First-principles data

Q: What does HSE03 give for tetragonal Zr<sub>2</sub>MnIr<sub>2</sub>RhAl<sub>2</sub> in P-4m2?
A: The electronic density of states near the Fermi level (within about 0.2 eV) is 0.076 states/eV per atom.

Q: What does LDA give for rhombohedral KLiHgAs in R3m?
A: The electronic density of states near the Fermi level (within about 0.2 eV) is 0.610 states/eV per atom and the ⟨v<sub>F</sub>⟩ is 3.039 10⁵ m/s.

Task: estimate the LDA result for rhombohedral Hf<sub>5</sub>C<sub>4</sub>O in R-3m.
Answer: electronic density of states near the Fermi level (within about 0.2 eV) 0.283 states/eV per atom

Task: estimate the HSE06 result for tetragonal Cd<sub>3</sub>LaZr<sub>2</sub> in P4/mmm.
Answer: electronic density of states near the Fermi level (within about 0.2 eV) 0.835 states/eV per atom

Task: estimate the PBEsol+SOC result for Fe3Sn2 in R-3m.
Answer: electronic density of states near the Fermi level (within about 0.2 eV) 0.571 states/eV per atom, maximum local spin moment 2.055 μ_B and maximum magnitude of the site-projected orbital moment 0.059 μ_B
Experiment gives it an ordered moment of 2.02 μB (rhombohedral, for Fe, 4.2 K).

Q: What does PBEsol give for hexagonal Au<sub>2</sub>Pb<sub>3</sub> in P6<sub>3</sub>/mmc (+1% biaxial strain parallel to (0001))?
A: The electronic density of states near the Fermi level (within about 0.2 eV) is 0.503 states/eV per atom, the strain energy E<sub>s</sub> is 0.197 meV atom⁻¹ and the mean in-plane stress (negative in compression) is 0.282 GPa.

Task: estimate the AM05 result for cubic Sr<sub>2</sub>ZrTaO<sub>6</sub> in Fm-3m.
Answer: electronic density of states near the Fermi level (within about 0.2 eV) 0.192 states/eV per atom

Q: What does PBEsol give for tetragonal Bi<sub>2</sub>RuFeO<sub>6</sub> in P4/mmm (at p = 20 GPa)?
A: The electronic density of states near the Fermi level (within about 0.2 eV) is 0.675 states/eV per atom, the spin polarisation near the Fermi level is -53.41 % and the maximum local spin moment is 1.744 μ_B.

Q: What does r2SCAN give for trigonal LiAgVF<sub>6</sub> in P312 (in the NaLiVF<sub>6</sub> lattice)?
A: The electronic density of states near the Fermi level (within about 0.2 eV) is 0.665 states/eV per atom, the spin polarisation near the Fermi level is 100 % and the maximum local spin moment is 1.159 μ_B.

Q: What does PBEsol give for tetragonal Sr<sub>2</sub>Pd<sub>2</sub>Ag in P4/mbm (remark: doubtful)?
A: The electronic density of states near the Fermi level (within about 0.2 eV) is 0.504 states/eV per atom.

Task: estimate the WC result for orthorhombic W<sub>2</sub>Mo<sub>3</sub>Ni in Pmmm.
Answer: electronic density of states near the Fermi level (within about 0.2 eV) 1.052 states/eV per atom

Task: estimate the r2SCAN result for B19 WIr (ε_[001] = +1.2%, uniaxial).
Answer: electronic density of states near the Fermi level (within about 0.2 eV) 0.622 states/eV per atom, strain energy E<sub>s</sub> 3.391 meV atom⁻¹ and uniaxial stress σ (positive in tension) 5.927 GPa